{"compound": "GeSe2", "space_group": "I-42d", "system": "indium incorporated on the germanium sublattice (In_Ge), on 1 of 16 sublattice sites", "method": "r2SCAN meta-GGA", "unit-cell edge length a [angstrom]": 5.918, "cell parameter along the c axis [angstrom]": 9.653, "mean distance between the dopant and its 4 nearest neighbours [angstrom]": 2.589, "relative change in volume per atom [%]": -0.121}
{"compound": "Ag2AsSe3", "space_group": "Imm2", "method": "PET-OMAD-S (machine-learned potential)", "atomic volume [Å^3/atom]": 24.8}
{"compound": "CdPbAsSb", "space_group": "I212121", "method": "revTPSS", "mean density of states in a window of roughly ±0.4 eV centred on EF [states/eV per atom]": 0.183}
{"compound": "PdAuAg4(100) surface", "space_group": "C2/m", "system": "d_slab = 17.0 Å", "method": "HSE12", "mean density of states in a window of roughly ±0.2 eV centred on EF [states/eV per atom]": 0.204}
{"compound": "CoPdNi2", "space_group": "I-4m2", "system": "neutral interstitial oxygen (O_i), supercell size: 32 atoms", "method": "optPBE-vdW", "mean density of states in a window of roughly ±0.4 eV centred on EF [states/eV per atom]": 1.310, "spin polarization near EF [%]": -63.33, "largest local spin magnetic moment μ_spin [Bohr magnetons]": 1.801}
{"compound": "In2Ga2P3As(11-20) surface", "space_group": "P3m1", "system": "d_slab = 10.1 Å", "method": "HSE06 hybrid DFT", "E_surf [J/m²]": 0.51}
{"compound": "Li4SrAs2(11-20) surface", "space_group": "R-3m", "system": "d_slab = 8.7 Å", "method": "SCAN", "calculated Eg^dir [eV]": 1.453}
{"compound": "Pd5Ni(10-10) surface", "space_group": "R32", "system": "d_slab = 8.1 Å", "method": "HSE06 hybrid DFT", "vacuum work function [eV]": 4.62}